Compound  System  Functional  Remark  ΔE_rxn [eV]
a regular Si-O bond near the interface of orthorhombic Hf0.5Zr0.5O2(100) on amorphous SiO2  0.6 Å into the amorphous SiO2 from interface 1, total charge 0, reaction: among the atoms of Si-O + HF, a step that breaks Hf-O, Hf-O, Si-O, Si-F and O-H and forms Hf-O, Hf-O, Si-F, Si-O and O-H  HSE06  one path at one site in one model; may include a change elsewhere in the stack; not checked against measurements  1.95